Computed values

PBE+D3(BJ) run on W2MoReS8 in P-6m2, no. 187 finished: lattice constant a = 3.150 Å, c = 24.09 Å, ρ_calc = 7.269 g/cm3, mean NN distance = 2.403 Å
PBEsol run on TaNbSb2 in P1, no. 1, ordered Cm structure finished: lattice constant a = 3.704 Å, lattice parameter b = 3.688 Å, c = 6.594 Å, ρ_calc = 10.38 g/cm3, mean NN distance = 2.772 Å
PBE+U run on Ba2Mg2MnF10 in C2/m finished: lattice constant a = 18.65 Å, lattice parameter b = 5.982 Å, c = 8.265 Å, β (conventional cell) = 111.3 deg
LDA run on Fe4GeSi3 in R3, no. 146 finished: lattice constant a = 6.239 Å, c = 7.706 Å, ρ_calc = 7.292 g/cm3, mean NN distance = 2.270 Å
PBE run on Sc2Os3Co2C4 in Pbam, no. 55 finished: lattice constant a = 8.827 Å, lattice parameter b = 10.21 Å, c = 2.948 Å
r²SCAN+D3(BJ) run on MoReS4 in Pm, no. 6, under uniaxial strain of -1% in the [100] direction finished: lattice constant a = 5.468 Å, lattice parameter b = 3.158 Å, c = 6.393 Å, ρ_calc = 6.441 g/cm3, mean NN distance = 2.379 Å, d_min(S–first shell) = 2.358 Å
PBE+D3(BJ) run on TiSn2S6 in P-3m1, no. 164, biaxial ε_∥ = -1.6%, (0001) plane finished: lattice constant a = 3.521 Å, c = 17.35 Å, ρ_calc = 4.258 g/cm3, mean NN distance = 2.511 Å, d_min(Sn–first shell) = 2.543 Å, maximum first-shell bond length around tin = 2.544 Å
PBE run on FePt2Ni9 in Cmmm, no. 65 finished: lattice constant a = 5.130 Å, lattice parameter b = 15.38 Å, c = 3.607 Å, ρ_calc = 11.37 g/cm3, mean NN distance = 2.509 Å, d_min(Fe–first shell) = 2.498 Å